Computed values

At the r2SCAN ΔSCF on r2SCAN+rVV10 geometries level, a Hf atom (in C8H20HfN2; bonded to 2 N, and to 4 O of the surface) of the adsorbed product of the step O-H* + O-Hf(NEt2)3* → (O)2Hf(NEt2)2* + HNEt2 (earlier: Hf(NEt2)4 binds at O-H and loses NEt2 as HNEt2) on hydroxylated monoclinic HfO2(-111), with 2.3 terminal OH and 2.3 bridging OH per nm² (coverage 0.76 per nm²) (remark: its lab check passed, but had no case like this; its calibration, in a metal, may not carry over; the product may have lower forms; less sure for a transition metal in a compound) shows a core-level Hf 4f7/2 binding energy (from the vacuum level of the adsorbate-free surface, calibrated to one measured line) of 20.34 eV.